Crystal  Functional  DOS at E_F [states/eV per atom]  Mean Fermi velocity ⟨v_F⟩ [10⁵ m/s]
fluorite-type cobalt disilicide  DFT-PBE  0.353  7.373